DFT results

CsAg3Hg2SnAs4Te2Se10 (C2)
functional: r2SCAN+rVV10
energy above competing phases: 24 meV/atom

Cs5NiO2(O2)2 (P-1)
functional: r2SCAN+U
energy above competing phases: 19 meV/atom

Sr2ZrTi(BO3)4 (P-1)
functional: r²SCAN
energy above competing phases: 11 meV/atom

FeSeS (Pbca)
functional: r2SCAN+rVV10
energy above competing phases: 22 meV/atom
cohesive energy: 4.00 eV/atom

NaPtGa2Al4 (P4/mmm)
functional: r²SCAN
energy above competing phases: 0 meV/atom
states at Fermi level: 0.29 per eV per atom

CuAsTe2 (Pnma)
functional: r2SCAN+rVV10
remark: with spin-orbit coupling
energy above competing phases: 41 meV/atom

NaBO2 (R-3c)
functional: r²SCAN
energy above competing phases: -27 meV/atom

VPt3 (P6_3/mmc)
functional: r²SCAN
energy above competing phases: 25 meV/atom
states at Fermi level: 1.14 per eV per atom

La8LuSc5Al2O24 (P-1)
functional: r²SCAN
energy above competing phases: 27 meV/atom

TlInSe2 (R3m)
functional: HSE06+D3
energy above competing phases: 14 meV/atom

TlCuHfTe3 (P2_1/m)
functional: r2SCAN+rVV10
energy above competing phases: -5 meV/atom

Ge2Sb2TeSe4 (P-3m1)
functional: HSE06+D3
energy above competing phases: 41 meV/atom